Simulation summary

formula; space group; functional; result
rhombohedral LaCo2Cu; No. 166; r²SCAN; "interband contribution to ε_2 at 3 eV 12; interband contribution to ε_2 at 5 eV 5.9"
cubic Li13In3; No. 227; r²SCAN; "interband contribution to ε_2 at 3 eV 6.3; interband contribution to ε_2 at 5 eV 2.4"
rhombohedral Ca3PdPt8; No. 166; r²SCAN; "interband contribution to ε_2 at 0.5 eV 80; interband contribution to ε_2 at 0.75 eV 48; interband contribution to ε_2 at 1 eV 47; interband contribution to ε_2 at 1.25 eV 36; interband contribution to ε_2 at 1.5 eV 37; interband contribution to ε_2 at 2 eV 21"
monoclinic Sr3Pt2Sn4; No. 12; r²SCAN; "interband contribution to ε_2 at 0.5 eV 21; interband contribution to ε_2 at 0.75 eV 21; interband contribution to ε_2 at 1 eV 19; interband contribution to ε_2 at 1.25 eV 16; interband contribution to ε_2 at 1.5 eV 23; interband contribution to ε_2 at 2 eV 25"
rhombohedral LaAuAl4Si2; No. 166; r²SCAN; "interband contribution to ε_2 at 0.5 eV 23; interband contribution to ε_2 at 0.75 eV 20; interband contribution to ε_2 at 1 eV 16; interband contribution to ε_2 at 1.25 eV 15; interband contribution to ε_2 at 1.5 eV 13; interband contribution to ε_2 at 2 eV 21"
YNi2RuB; P4/mmm; r²SCAN; "interband contribution to ε_2 at 0.5 eV 21; interband contribution to ε_2 at 0.75 eV 39; interband contribution to ε_2 at 1 eV 36; interband contribution to ε_2 at 1.25 eV 32; interband contribution to ε_2 at 1.5 eV 29; interband contribution to ε_2 at 2 eV 29"
Zr3CoB7; Cmcm; r²SCAN; "interband contribution to ε_2 at 0.5 eV 61; interband contribution to ε_2 at 0.75 eV 42; interband contribution to ε_2 at 1 eV 29; interband contribution to ε_2 at 1.25 eV 24; interband contribution to ε_2 at 1.5 eV 20; interband contribution to ε_2 at 2 eV 19"
cubic Y2RuPd; No. 225; r²SCAN; "interband contribution to ε_2 at 3 eV 10; interband contribution to ε_2 at 5 eV 8.4"
Sr3In2GeSi; Imm2; r²SCAN; "interband contribution to ε_2 at 3 eV 13; interband contribution to ε_2 at 5 eV 5.7"
orthorhombic ScZr5Rh6; No. 65; r²SCAN; "interband contribution to ε_2 at 3 eV 11; interband contribution to ε_2 at 5 eV 13"
cubic TiVWMo; No. 216; r²SCAN; "interband contribution to ε_2 at 0.5 eV 111; interband contribution to ε_2 at 0.75 eV 82; interband contribution to ε_2 at 1 eV 47; interband contribution to ε_2 at 1.25 eV 26; interband contribution to ε_2 at 1.5 eV 21; interband contribution to ε_2 at 2 eV 23"
orthorhombic Mg5Au; No. 65; r²SCAN; "interband contribution to ε_2 at 3 eV 3.9; interband contribution to ε_2 at 5 eV 1.3"
Pa2Pt4BeSi3; P-4m2; r²SCAN; "interband contribution to ε_2 at 3 eV 9.3; interband contribution to ε_2 at 5 eV 11"
trigonal Ag2Au9Ga4; No. 164; r²SCAN; "interband contribution to ε_2 at 0.5 eV 117; interband contribution to ε_2 at 0.75 eV 49; interband contribution to ε_2 at 1 eV 29; interband contribution to ε_2 at 1.25 eV 18; interband contribution to ε_2 at 1.5 eV 13; interband contribution to ε_2 at 2 eV 8.9"
rhombohedral Mg4Pt2AgAu; No. 166; r²SCAN; "interband contribution to ε_2 at 3 eV 5.7; interband contribution to ε_2 at 5 eV 2.6"
Sr2CaMg6; P6/mmm; r²SCAN; "interband contribution to ε_2 at 3 eV 4.4; interband contribution to ε_2 at 5 eV 1.9"
tetragonal HfZr5In4; No. 123; r²SCAN; "interband contribution to ε_2 at 3 eV 16; interband contribution to ε_2 at 5 eV 11"
MgAuZn4; F-43m; r²SCAN; "interband contribution to ε_2 at 0.5 eV 23; interband contribution to ε_2 at 0.75 eV 19; interband contribution to ε_2 at 1 eV 34; interband contribution to ε_2 at 1.25 eV 43; interband contribution to ε_2 at 1.5 eV 48; interband contribution to ε_2 at 2 eV 42"
orthorhombic Ba2Pt2Sn; No. 71; r²SCAN; "interband contribution to ε_2 at 3 eV 8.0; interband contribution to ε_2 at 5 eV 7.2"
orthorhombic ScHf2Pd4Si4; No. 71; r²SCAN; "interband contribution to ε_2 at 0.5 eV 37; interband contribution to ε_2 at 0.75 eV 20; interband contribution to ε_2 at 1 eV 19; interband contribution to ε_2 at 1.25 eV 21; interband contribution to ε_2 at 1.5 eV 23; interband contribution to ε_2 at 2 eV 19"
tetragonal PtPb2; No. 140; r²SCAN; "interband contribution to ε_2 at 0.5 eV 96; interband contribution to ε_2 at 0.75 eV 60; interband contribution to ε_2 at 1 eV 46; interband contribution to ε_2 at 1.25 eV 41; interband contribution to ε_2 at 1.5 eV 34; interband contribution to ε_2 at 2 eV 23"
Sc8PSe3S4; R-3m; r²SCAN; "interband contribution to ε_2 at 0.5 eV 51; interband contribution to ε_2 at 0.75 eV 35; interband contribution to ε_2 at 1 eV 18; interband contribution to ε_2 at 1.25 eV 10; interband contribution to ε_2 at 1.5 eV 8.4; interband contribution to ε_2 at 2 eV 4.2"
tetragonal YbSi3; No. 139; r²SCAN; "interband contribution to ε_2 at 0.5 eV 70; interband contribution to ε_2 at 0.75 eV 56; interband contribution to ε_2 at 1 eV 58; interband contribution to ε_2 at 1.25 eV 53; interband contribution to ε_2 at 1.5 eV 38; interband contribution to ε_2 at 2 eV 32"
rhombohedral La6CoIr2Pt; No. 146; r²SCAN; "interband contribution to ε_2 at 3 eV 13; interband contribution to ε_2 at 5 eV 7.4"
tetragonal Hf4PdAg; No. 123; r²SCAN; "interband contribution to ε_2 at 0.5 eV 44; interband contribution to ε_2 at 0.75 eV 37; interband contribution to ε_2 at 1 eV 39; interband contribution to ε_2 at 1.25 eV 29; interband contribution to ε_2 at 1.5 eV 25; interband contribution to ε_2 at 2 eV 21"
monoclinic AuIn3Sn; No. 12; r²SCAN; "interband contribution to ε_2 at 3 eV 9.3; interband contribution to ε_2 at 5 eV 2.3"
cubic AgZn4In; No. 216; r²SCAN; "interband contribution to ε_2 at 3 eV 7.5; interband contribution to ε_2 at 5 eV 1.9"
InSn2S3; Immm; r²SCAN; "interband contribution to ε_2 at 3 eV 18; interband contribution to ε_2 at 5 eV 7.3"
tetragonal Zr2CuIn; No. 123; r²SCAN; "interband contribution to ε_2 at 0.5 eV 68; interband contribution to ε_2 at 0.75 eV 62; interband contribution to ε_2 at 1 eV 41; interband contribution to ε_2 at 1.25 eV 36; interband contribution to ε_2 at 1.5 eV 23; interband contribution to ε_2 at 2 eV 14"
Mg14ZnBi; Amm2; r²SCAN; "interband contribution to ε_2 at 0.5 eV 182; interband contribution to ε_2 at 0.75 eV 117; interband contribution to ε_2 at 1 eV 83; interband contribution to ε_2 at 1.25 eV 50; interband contribution to ε_2 at 1.5 eV 30; interband contribution to ε_2 at 2 eV 15"
Ti2NbRh; P4/mmm; r²SCAN; "interband contribution to ε_2 at 3 eV 21; interband contribution to ε_2 at 5 eV 11"
tetragonal CeEuCo4Si4; No. 123; r²SCAN; "interband contribution to ε_2 at 0.5 eV 74; interband contribution to ε_2 at 0.75 eV 44; interband contribution to ε_2 at 1 eV 32; interband contribution to ε_2 at 1.25 eV 18; interband contribution to ε_2 at 1.5 eV 16; interband contribution to ε_2 at 2 eV 14"